O_i at the a-SiO2/a-InGaZnO4 interface (model no. 2), in InGaZnO4 (amorphous), d = 4.0 Å from interface 2, bonded neighbours 2 In + 1 Zn and 2 In + 1 Zn in charge states +2 and -2, respectively
functional: DFT (r2SCAN)
remark: one site in one model; the glass itself may hold the carrier; the defect moves or rebonds away from this site; not converged with the cell's size; the same calculation in HSE06 missed its lab check
Et − Ev (0/-2), a-InGaZnO4: 0.96 eV

N_O with added H near the a-Al2O3/a-InGaZnO4 interface, within non-crystalline InGaZnO4, 0.6 Å from interface no. 2
functional: hybrid DFT (HSE06)
remark: one site in one model; a metastable level; the glass itself may hold the carrier; the passivant doesn't stay bonded at the defect; this method missed its lab check
Et − Ev (+2/+1), a-InGaZnO4: 2.00 eV
Et − Ev (+1/0), a-InGaZnO4: 0.92 eV